Computed values

At the RPBE//rev-vdW-DF2 level, the conversion of adsorbed Mo(NH)Cl₃ to adsorbed Mo(HCl)NCl₂ on Mo/N-terminated β-Mo₂N(001) (remark: this method puts whole depositions too far uphill; the program warned about an electronic state; a bond is so stretched that an adsorbate may be little more than its pieces) shows a reaction energy (each species adsorbed separately) of 1.95 eV.